DFT results

r2SCAN+rVV10 run on bare Mo(110) slab, Cl atom (bonded to 3 Mo of the surface; one of 2 alike) of reacted SiCl2 (split into Si (on Mo) and 2 × Cl (on Mo)), adsorbate coverage of 0.89 per nm² (remark: other products may be lower) finished: distance from Cl to the nearest surface Mo atom = 2.50 Å, largest Cl(adsorbate)–Mo(surface) bond distance = 2.59 Å, vertical offset Δz from the highest non-H atom of the pre-adsorption surface = 2.0 Å